Formula & Case & Method & Remark & Result \\
\hline
reaction Ir(CH2CHCHCH2)(Cp)* → Ir(Cp)* + CH2CHCHCH2* on Ir(211) precovered with 7.7 NH per nm² & simulation cell of 1.82 nm² in the surface plane & optB88-vdW//rev-vdW-DF2 & the same calculation in rev-vdW-DF2 missed its lab check on clean surfaces' barriers; the barrier may be too high, as the path starts above the reactants' lowest state & intrinsic activation energy of the surface step, from the adsorbed reactant 0.29 eV; transition-state destabilization relative to the clean surface, both energies referenced to the gas (positive = less stable) 2.44 eV \\
Ni(CH$_{2}$CHCH$_{2}$)$_{2}$* → Ni(CH$_{2}$CHCH$_{2}$)(CH$_{2}$CHCH)* + H* on Ni/Si-terminated NiSi(111) with 1.7 preadsorbed CH$_{2}$CHCH$_{2}$ per nm² & simulation cell of 1.16 nm² in the surface plane & rev-vdW-DF2 & this method missed its lab check on clean surfaces' barriers; the layer rearranges into a higher form than its reference, and a lower one may exist & intrinsic activation energy of the surface step, from the adsorbed reactant 0.76 eV; saddle-point energy with respect to the gaseous reactant -1.37 eV \\
SiI$_{3}$OCH(CH$_{3}$)$_{2}$* → CH$_{3}$CH(CH$_{3}$)O* + SiI$_{3}$* on TiSi$_{2}$(021) (C49, Si-term., a < c < b) & - & RPBE//rev-vdW-DF2 & only an estimate, as no saddle converged; further bonds break past the saddle; the reactant is unbound in this method, so this means little & intrinsic activation energy of the surface step, from the adsorbed reactant 0.59 eV \\
decomposition of adsorbed SiH$_{2}$Cl$_{2}$ to adsorbed SiH$_{2}$Cl and adsorbed Cl on silicon-terminated NiSi$_{2}$(111) with 15.6 preadsorbed silicon atoms per square nanometer & simulation cell of 1.15 nm² in the surface plane & optB88-vdW//rev-vdW-DF2 & the same calculation in rev-vdW-DF2 missed its lab check on clean surfaces' barriers & intrinsic activation energy of the surface step, from the adsorbed reactant 0.60 eV; saddle-point energy with respect to the gaseous reactant 0.21 eV; transition-state destabilization relative to the clean surface, both energies referenced to the gas (positive = less stable) 0.05 eV \\
(CH$_{3}$)$_{3}$CNH$_{2}$* decomposition to CH$_{3}$C(CH$_{2}$)(CH$_{3}$)NH$_{2}$* and H* on the (111) face of rhodium carrying 1.9 acetylacetonate groups per square nanometer & 1.57 nm² cell, acac: acetylacetonate & RPBE//rev-vdW-DF2 & the reactant is unbound in this method, so this means little & intrinsic activation energy of the surface step, from the adsorbed reactant 0.95 eV \\
reaction Ru(acac)(CO)2* → Ru(acac)(CO)* + CO* on Al/Ru-terminated RuAl(110) & acac: acetylacetonate & optB88-vdW//rev-vdW-DF2 & the same calculation in rev-vdW-DF2 missed its lab check & intrinsic activation energy of the surface step, from the adsorbed reactant 0.59 eV \\
the reaction Si2Cl6* → 2 SiCl3* on Co/Si-terminated CoSi(100) precovered with 13.7 Si per nm² & 1.17 nm² cell & optB88-vdW//rev-vdW-DF2 & the same calculation in rev-vdW-DF2 missed its lab check on clean surfaces' barriers; the barrier may be too low, as DFT didn't follow the whole path; DFT didn't follow the whole path & intrinsic activation energy of the surface step, from the adsorbed reactant 0.52 eV; saddle-point energy with respect to the gaseous reactant -0.26 eV \\
reaction HfCp2Cl2* → HfCp2Cl* + Cl* on Si-terminated HfSi(210) (axes b < c < a) & - & optB88-vdW//rev-vdW-DF2 & the same calculation in rev-vdW-DF2 missed its lab check; the top lies below the separated reactants or products & intrinsic activation energy of the surface step, from the adsorbed reactant 0.09 eV; saddle-point energy with respect to the gaseous reactant -1.98 eV \\
reaction Hf(NH2)CpCl3* → HfCpCl3* + NH2* on Hf/N-terminated HfN(100) & - & r2SCAN+rVV10//rev-vdW-DF2 & the same calculation in rev-vdW-DF2 missed its lab check & intrinsic activation energy of the surface step, from the adsorbed reactant 1.02 eV \\
the reaction Mo(PhEt)2* → Mo(PhEt)* + PhEt* on Mo(321) precovered with 7.8 H per nm² & 1.67 nm² cell, PhEt: ethylbenzene & optB88-vdW//rev-vdW-DF2 & the same calculation in rev-vdW-DF2 missed its lab check on clean surfaces' barriers; an adsorbate's ring lies on the surface, and has nearly left its metal; DFT didn't follow the whole path & intrinsic activation energy of the surface step, from the adsorbed reactant 0.38 eV \\
reaction Ni(iPr-amd)2* → Ni(CH3CH(CH3)NC(CH3)NC(CH3)CH3)(iPr-amd)* + H* on Al/Ni-terminated NiAl(110) precovered with 21.9 Ni per nm² & 1.64 nm² cell, iPr-amd: N,N'-diisopropylacetamidinate & r2SCAN+rVV10//rev-vdW-DF2 & the same calculation in rev-vdW-DF2 missed its lab check on clean surfaces' barriers; may include the slab's own magnetism; the program warned about an electronic state & intrinsic activation energy of the surface step, from the adsorbed reactant 1.28 eV; saddle-point energy with respect to the gaseous reactant -3.78 eV \\
WO$_{2}$Cl$_{2}$(a) → WOCl$_{2}$(a) + O(a) on Si-terminated t-WSi$_{2}$(112) predosed to a coverage of 8.0 Cl atoms/nm² & simulation cell of 1.24 nm² in the surface plane & r2SCAN+rVV10//rev-vdW-DF2 & the same calculation in rev-vdW-DF2 missed its lab check on clean surfaces' barriers; the surface itself rearranges; the layer rearranges into a higher form than its reference, and a lower one may exist; an adsorbed state may be short-lived; the layer has a lower arrangement that the search missed; may include a further rebuilding of the surface & intrinsic activation energy of the surface step, from the adsorbed reactant 0.84 eV \\
the reaction Pt(CH2CHCH2)2* → Pt(CH2CHCH2)(CH2CHCH)* + H* on Si-terminated PtSi(011) (axes b < a < c) precovered with 3.8 N(CH3)2 per nm² & 1.58 nm² cell & optB88-vdW//rev-vdW-DF2 & the same calculation in rev-vdW-DF2 missed its lab check on clean surfaces' barriers & intrinsic activation energy of the surface step, from the adsorbed reactant 1.55 eV; saddle-point energy with respect to the gaseous reactant -0.46 eV \\
adsorbed acetylacetonate decomposing to CH$_{3}$C(O)CC(CH$_{3}$)O* + H* on an Co/Si-terminated CoSi$_{2}$(110) slab & acac: acetylacetonate & RPBE//rev-vdW-DF2 & - & intrinsic activation energy of the surface step, from the adsorbed reactant 0.73 eV \\
the reaction MoOCl4* → MoCl4* + O* on Si-terminated tetragonal MoSi2(112) precovered with 3.2 N(CH3)2 per nm² & 1.24 nm² cell & RPBE//rev-vdW-DF2 & only an estimate, as no saddle converged & intrinsic activation energy of the surface step, from the adsorbed reactant 0.47 eV; saddle-point energy with respect to the gaseous reactant 0.18 eV \\
reaction Ru(acac)3* → Ru(acac)2* + acac* on Ru(10-15) precovered with 1.2 acac per nm² & 1.69 nm² cell, acac: acetylacetonate & optB88-vdW//rev-vdW-DF2 & the same calculation in rev-vdW-DF2 missed its lab check on clean surfaces' barriers; the barrier may be far too high, as the path may not begin at the reactant's lowest pose & intrinsic activation energy of the surface step, from the adsorbed reactant 0.50 eV; saddle-point energy with respect to the gaseous reactant -4.06 eV; transition-state destabilization relative to the clean surface, both energies referenced to the gas (positive = less stable) 0.81 eV \\
SiOC(CH$_{3}$)(CHC(CH$_{3}$)(O))_ad → acac_ad + Si_ad on platinum (111) & acac: acetylacetonate & r2SCAN+rVV10//rev-vdW-DF2 & the same calculation in rev-vdW-DF2 missed its lab check & intrinsic activation energy of the surface step, from the adsorbed reactant 1.18 eV \\
the reaction AlH(CH3)Cl* → AlH(CH3)* + Cl* on Al/Cu-terminated θ-CuAl2(101) & - & optB88-vdW//rev-vdW-DF2 & the same calculation in rev-vdW-DF2 missed its lab check & intrinsic activation energy of the surface step, from the adsorbed reactant 0.14 eV; saddle-point energy with respect to the gaseous reactant -1.32 eV \\
CH$_{3}$NH* dissociation into CH$_{3}$N* + H* on ScSi(010) (Sc/Si termination, c < a < b setting) & - & rev-vdW-DF2 & this method missed its lab check & intrinsic activation energy of the surface step, from the adsorbed reactant 1.56 eV \\
decomposition of adsorbed TaI$_{5}$ to adsorbed TaI$_{4}$ and adsorbed I on aluminum-terminated Al$_{3}$Ta(110) with 17.2 preadsorbed aluminum atoms per square nanometer & simulation cell of 1.4 nm² in the surface plane & optB88-vdW//rev-vdW-DF2 & the same calculation in rev-vdW-DF2 missed its lab check on clean surfaces' barriers; the surface itself rearranges & intrinsic activation energy of the surface step, from the adsorbed reactant 0.24 eV \\
the reaction CNC(CH3)NC* → CNC(CH2)NC* + H* on Ni(111) & - & r2SCAN+rVV10//rev-vdW-DF2 & the same calculation in rev-vdW-DF2 missed its lab check & intrinsic activation energy of the surface step, from the adsorbed reactant 1.79 eV \\
cyclo[CCCHCHCH]* → CHCHCHCC* on Al-terminated Ni$_{2}$Al$_{3}$(10-11) & - & optB88-vdW//rev-vdW-DF2 & the same calculation in rev-vdW-DF2 missed its lab check & intrinsic activation energy of the surface step, from the adsorbed reactant 1.98 eV \\
SiCl$_{2}$(a) → SiCl(a) + Cl(a) on Si-terminated Mo$_{3}$Si(110) predosed to a coverage of 8.9 C atoms/nm² & simulation cell of 1.35 nm² in the surface plane & rev-vdW-DF2 & this method missed its lab check on clean surfaces' barriers; the surface itself rearranges; an adsorbed state may be short-lived; the saddle has no imaginary mode on a rigid slab; may include a further rebuilding of the surface & intrinsic activation energy of the surface step, from the adsorbed reactant 0.52 eV \\
reaction TiCpCl3* → TiCpCl2* + Cl* on Al-terminated Al3Ti(110) precovered with 17.1 H per nm² & simulation cell of 1.4 nm² in the surface plane & RPBE//rev-vdW-DF2 & the layer rearranges into a higher form than its reference, and a lower one may exist; the search may have missed a lower arrangement of the layer; the reactant is unbound in this method, so this means little & intrinsic activation energy of the surface step, from the adsorbed reactant 0.10 eV \\